{"formula": "lanthanum palladium antimonide LaPd2Sb2", "sg": "No. 129", "case": "r2SCAN-relaxed structure", "xc": "r2SCAN + SOC", "resistivity–mean free path product for transport along a, constant-λ approximation [×10⁻¹⁶ Ω m²]": 18.5, "resistivity–mean free path product for transport along c, constant-λ approximation [×10⁻¹⁶ Ω m²]": 35.4, "resistivity × mean free path (constant MFP, based on direction-averaged conductivity) [×10⁻¹⁶ Ω m²]": 22.0}
{"formula": "Sn on Zn's site near the interface of amorphous Al2O3 on amorphous InGaZn4O7", "case": "6.8 Å into the amorphous InGaZn4O7 from interface 1", "xc": "r²SCAN", "remark": "one site in one model; shallow levels aren't counted", "Fermi-level-independent charge state in the band gap of amorphous InGaZn4O7 [e]": 2}